Simulation summary

Q: What does HSE06 give for RhLiCs$_{2}$I$_{6}$ (space group P-3m1)?
A: The calculated E$_{g}$ is 2.00 eV.

Task: estimate the r²SCAN result for Zr$_{2}$HfN$_{3}$ (space group P-3m1).
Answer: elastic constant C$_{11}$ 468 GPa, elastic constant C$_{12}$ 152 GPa, elastic constant C$_{13}$ 184 GPa, elastic constant C$_{33}$ 432 GPa, elastic constant C$_{44}$ 193 GPa and elastic constant C$_{14}$ 46.9 GPa

Q: What does r2SCAN+rVV10 give for Sn$_{4}$SbSeS$_{2}$ (space group P2/m)?
A: The real part of the relative permittivity at 633 nm is -0.61 and the imaginary part of the dielectric function at 633 nm is 44.

Q: What does r²SCAN give for Cd$_{3}$SrLi$_{9}$ (space group C2/m)?
A: The electron occupation of the 4d subshell per cadmium atom is 10 and the mean energy of the filled cadmium 4d states measured from the Fermi level is -8.94 eV.

Q: What does HSE06 give for RaNiIO6 (space group P312)?
A: The calculated minimum direct energy gap is 2.36 eV and the calculated E$_{gap}$ with SO coupling is 2.26 eV.

Q: What does r²SCAN give for Mg$_{3}$Eu$_{2}$H$_{10}$ (space group C2/m)?
A: The J$_{s}$ is 0.99 T.

Task: estimate the r2SCAN+rVV10 result for BiCeTl$_{2}$Se$_{4}$ (space group P2/m).
Answer: electron mass parallel to the b-axis 0.15 m0, m$_{e}$* along [101] 0.19 m0 and conduction-band effective mass at 5° from [10−1] 1.1 m0

Q: What does r²SCAN give for Sn$_{4}$NiBa$_{3}$ (space group Pmmn)?
A: The ħω_p (intraband, unscreened) is 2.14 eV, the minimum Drude plasma frequency over polarization directions is 1.73 eV, the energy of the lowest plasmon mode is 10.55 eV, the α$_{s}$ (opaque sample) is 54 %, the T$_{vis}$ of a 10 nm film is 34 % and the bandwidth of hyperbolic dispersion is 0.00 eV.

Q: What does r2SCAN+rVV10 give for Ce2PdCuSb4 (space group P-4m2)?
A: The minimum copper–antimony bond distance d$_{min}$ is 2.68 Å, the minimum palladium–antimony bond distance d$_{min}$ is 2.68 Å, the Sb–Sb nearest-neighbor distance is 3.09 Å and the minimum cerium–antimony bond distance d$_{min}$ is 3.23 Å.

Task: estimate the r²SCAN result for La2NiPdN (space group P4/mmm).
Answer: imaginary part of the interband dielectric function at 0.5 eV 22, imaginary part of the interband dielectric function at 0.75 eV 20, imaginary part of the interband dielectric function at 1 eV 14, imaginary part of the interband dielectric function at 1.25 eV 12, imaginary part of the interband dielectric function at 1.5 eV 15 and imaginary part of the interband dielectric function at 2 eV 19

Task: estimate the r2SCAN+U result for CrGd$_{2}$SbO$_{7}$ (space group Imma).
Answer: a-axis hole effective mass 1.3 m0, effective mass of holes in the c direction 1.7 m0 and effective hole mass parallel to b 2.7 m0

Q: What does r2SCAN+rVV10 give for TcPb$_{2}$Br$_{8}$ (space group C2/m)?
A: The in-plane effective electron mass m*$_{e}$,∥ is 11 m0, the n-type DOS effective mass is 7.3 m0, the effective conduction band density of states (300 K) is 4.9e+20 per cm³, the energy distance to the next-lowest conduction band with the same spin orientation is 0.00 eV, the effective mass of a hole (m*$_{h}$) is 2.4 m0 and the in-plane m$_{h}$* is 1.7 m0.

Q: What does r²SCAN give for Tl2Mn2TiSe4 (space group C2/m)?
A: The absolute local spin moment on Mn including SOC is 3.98 μB and the absolute local spin moment on Ti including SOC is 1.26 μB.

Task: estimate the r²SCAN result for GaPt$_{3}$V$_{12}$ (space group Pmmm).
Answer: electron occupation of the 3d subshell per vanadium atom 4.0, mean energy of the filled vanadium 3d states measured from the Fermi level -1.76 eV, electron occupation of the 5d subshell per platinum atom 8.7, mean energy of the filled platinum 5d states measured from the Fermi level -4.90 eV, electron occupation of the 4s subshell per gallium atom 1.2 and mean energy of the filled gallium 4s states measured from the Fermi level -7.44 eV

Q: What does r²SCAN give for ordered Ba$_{0.5}$Ca$_{0.5}$Si (space group Pmc2$_{1}$)?
A: The EFG tensor eigenvalue V$_{zz}$ for Ba is -7.86 ×10²¹ V/m², the η$_{Q}$(Ba) is 0.45, the magnitude of the Ba quadrupole coupling constant is 44.9 MHz, the highest nuclear quadrupole resonance frequency of barium is 23.2 MHz, the EFG tensor eigenvalue V$_{zz}$ for Ca is 3.24 ×10²¹ V/m² and the η$_{Q}$(Ca) is 0.03.

Task: estimate the r2SCAN+rVV10 shifted to the HSE06 gap result for C$_{24}$H$_{23}$NO$_{5}$S (space group P1).
Answer: refractive index extrapolated to infinite wavelength 1.76, ε$_{inf}$ 3.10, refractive index n (λ = 589 nm) 1.82, long-wavelength birefringence 0.283, birefringence Δn at 589 nm 0.343 and Abbe coefficient 16